optB88-vdW on rev-vdW-DF2 geometries gives an ordered monolayer of the carboxylic acid C13H23F3O2 (R-COOH → RCOO* + ½ H2, R = 12,12,12-trifluorododecyl) on bare Ir(111) (3.93 molecules per nm², 1 per cell) (remark: not checked against measurements; a thicker slab probably binds a little more strongly) a reaction energy per molecule relative to the uncoated surface and gas-phase molecules (negative = favorable) of -2.23 eV.
rev-vdW-DF2 gives an ordered monolayer of the thiol C10H5F17S (R-SH → RS* + H*, R = 1H,1H,2H,2H-perfluorodecyl, H* on a surface anion) on clean rutile GeO2(110) slab (Γ = 3.74 molecules nm⁻², 2/cell) (remark: not checked against measurements; sensitive to the slab's thickness) a reaction energy per molecule relative to the uncoated surface and gas-phase molecules (negative = favorable) of -1.85 eV and an areal reaction energy ΔE/A (uncoated surface and gas as reference, ΔE < 0 favorable) of -6.9 eV/nm².
optB88-vdW on rev-vdW-DF2 geometries predicts that an ordered monolayer of the phosphonic acid C12H27O3P (R-PO(OH)2 → RPO3H* + H*, R = dodecyl, H* on a surface anion) on clean RuO2(110) surface (Γ = 3.4 molecules nm⁻², 2/cell) (remark: not checked against measurements; r2SCAN+rVV10's magnetism here may be an artefact; a proton has passed between the heads, so the equation gives their average form; without spin, though the layer may be magnetic) has a reaction energy per molecule relative to the uncoated surface and gas-phase molecules (negative = favorable) of -4.45 eV.
optB88-vdW on rev-vdW-DF2 geometries predicts that an ordered monolayer of the thiol C6H6S (R-SH → RS* + H*, R = phenyl, H* on a surface anion) on clean AlN(10-10) surface (Γ = 3.24 molecules nm⁻², 1/cell) (remark: not checked against measurements) has a reaction energy per molecule relative to the uncoated surface and gas-phase molecules (negative = favorable) of -3.51 eV.
BEEF-vdW on rev-vdW-DF2 geometries gives an ordered monolayer of the phosphonic acid C6H6F9O3P (R-PO(OH)2 → RPO3H* + ½ H2, R = 1H,1H,2H,2H-perfluorohexyl) on bare TiN(100) (2.8 molecules per nm², 1 per cell) (remark: not checked against measurements) a reaction energy per molecule relative to the uncoated surface and gas-phase molecules (negative = favorable) of -2.94 eV and a WF of the uncoated surface of 3.15 eV.
optB88-vdW on rev-vdW-DF2 geometries gives an ordered monolayer of the phosphonic acid C8H19O3P (R-PO(OH)2 → RPO3H* + ½ H2, R = octyl) on clean ZrN(100) surface (Γ = 3.18 molecules nm⁻², 1/cell) (remark: not checked against measurements) a reaction energy per molecule relative to the uncoated surface and gas-phase molecules (negative = favorable) of -4.93 eV.
r²SCAN+rVV10 on rev-vdW-DF2 geometries gives an ordered monolayer of the alkyne C12H5F17 (R-C≡CH → RCC* + ½ H2, R = 1H,1H,2H,2H-perfluorodecyl) on Ni(111) (clean surface) (Γ = 2.4 molecules nm⁻², 1/cell) (remark: not checked against measurements) a reaction energy per molecule relative to the uncoated surface and gas-phase molecules (negative = favorable) of -2.79 eV and a WF of the uncoated surface of 5.01 eV.
r²SCAN+rVV10 on rev-vdW-DF2 geometries predicts that an ordered monolayer of the carboxylic acid C13H23F3O2 (R-COOH → RCOO* + H*, R = 12,12,12-trifluorododecyl, H* on a surface anion) on clean rutile TiO2(110) slab (Γ = 2.61 molecules nm⁻², 1/cell) (remark: not checked against measurements; sensitive to the slab's thickness) has a reaction energy per molecule relative to the uncoated surface and gas-phase molecules (negative = favorable) of -2.88 eV.
BEEF-vdW on rev-vdW-DF2 geometries gives an ordered monolayer of C6H6O (R-OH → RO* + ½ H2, R = phenyl) on Ru(0001) (clean surface) (Γ = 3.97 molecules nm⁻², 2/cell) (remark: not checked against measurements; a ring has leant over, and binds through its carbons) a reaction energy per molecule relative to the uncoated surface and gas-phase molecules (negative = favorable) of -0.83 eV.
r²SCAN+rVV10 on rev-vdW-DF2 geometries gives an ordered monolayer of the thiol C10H5F17S (R-SH → RS* + H*, R = 1H,1H,2H,2H-perfluorodecyl, H* on a surface anion) on bare α-Al2O3(1-102) (2.74 molecules per nm², 2 per cell) (remark: not checked against measurements) a reaction energy per molecule relative to the uncoated surface and gas-phase molecules (negative = favorable) of -2.46 eV.
optB88-vdW on rev-vdW-DF2 geometries predicts that an ordered monolayer of the phosphonic acid C6H2F5O3P (R-PO(OH)2 → RPO3H* + ½ H2, R = pentafluorophenyl) on clean RuAl(110) surface (Γ = 2.66 molecules nm⁻², 1/cell) (remark: not checked against measurements; r2SCAN+rVV10's magnetism here may be an artefact) has a reaction energy per molecule relative to the uncoated surface and gas-phase molecules (negative = favorable) of -2.33 eV.
BEEF-vdW on rev-vdW-DF2 geometries gives an ordered monolayer of the thiol C11H22S (R-SH → RS* + H*, R = undec-10-enyl, H* on a surface anion) on clean rutile SnO2(110) slab (Γ = 3.11 molecules nm⁻², 2/cell) (remark: not checked against measurements; sensitive to the slab's thickness) a reaction energy per molecule relative to the uncoated surface and gas-phase molecules (negative = favorable) of -2.11 eV.